Calculated properties

* Al3PSb2 in Cm, As substituting for P, 1 in 5: revPBE+D3(BJ) calculated widest DOS gap near the Fermi level E<sub>F</sub> 0.921 eV, calculated energy gap between occupied and unoccupied states 0.921 eV
* Ge<sub>2</sub>Sc<sub>2</sub>Se<sub>2</sub>Te<sub>3</sub> in Cm, (010) slab, 8.5 Å thin film: HSE06 hybrid DFT VBM depth below vacuum 5.2 eV
* ordered Ge<sub>0.125</sub>Si<sub>0.875</sub> in R3m, Al<sub>Ge</sub> center, 1 in every 4 substituted: SevenNet-0 (machine-learned potential) substitution energy E<sub>sub</sub> 0.3 eV
* Mo<sub>3</sub>TaS<sub>8</sub> in Pmm2, neutral O<sub>i</sub> center, 24-atom simulation cell, with respect to the elemental phases: r2SCAN meta-GGA (remark: doubtful: it includes the strain energy of another functional's geometry) defect formation enthalpy ΔH<sub>f</sub> 0.4 eV
* hcp titanium, (0001) slab, 18.6 Å thin film: DFT-LDA electronic DOS in a window of about ±0.2 eV centered on the Fermi energy 1.423 states/eV per atom
* AlCuAg in Imm2, neutral Al<sub>Cu</sub> center, 27-atom simulation cell, with respect to the elemental phases: r2SCAN meta-GGA defect formation enthalpy ΔH<sub>f</sub> 0.5 eV
* C (carbon) in R-3, (10-11) slab, 4.0 Å film with H-terminated surfaces: DFT (PBEsol) electron affinity 1.1 eV
* SeO<sub>3</sub> (selenium(VI) oxide) in Pnma: HSE06@PBE calculated VBM–CBM gap 1.8 eV
* AlRbSiO<sub>4</sub> in P6<sub>3</sub>, neutral V<sub>Rb</sub> center, 42-atom simulation cell, with respect to the elemental phases: DFT (PBE) defect formation enthalpy ΔH<sub>f</sub> 4.6 eV
* BiSbSe<sub>2</sub>Te in R3m, nanosheet, 2-layer: HSE06@PBE electron affinity 4.5 eV
* In<sub>2</sub>Zn<sub>2</sub>MgO<sub>6</sub> in R3m: DFT (PBEsol) a-axis lattice constant 3.420 Å, lattice parameter c 41.64 Å
* Fe<sub>3</sub>Co in P4/mmm, (110) slab, 4.0 Å thin film: PW91 (remark: doubtful: it includes the strain energy of another functional's geometry) surface energy 2.6 J/m2
* NaPF<sub>6</sub> (sodium hexafluorophosphate) in Fm-3m, (001) slab, 7.8 Å thin film: DFT (PBEsol) average nearest-neighbor distance 1.703 Å, height difference between the highest and lowest nuclei in the film 7.370 Å, shortest interatomic distance 1.591 Å
* Ru<sub>2</sub>NbSrSi<sub>2</sub> in P4mm, W<sub>Nb</sub> center, 1 in every 4 substituted: DFT (PBE) electronic DOS in a window of about ±0.4 eV centered on the Fermi energy 0.728 states/eV per atom
* SnCu<sub>2</sub>CaSe<sub>4</sub> in I-4: DFT (PBEsol) calculated energy gap between occupied and unoccupied states 0.051 eV
* VTiSi<sub>4</sub> in F222, (110) slab, 6.1 Å thin film: revPBE electronic DOS in a window of about ±0.2 eV centered on the Fermi energy 0.865 states/eV per atom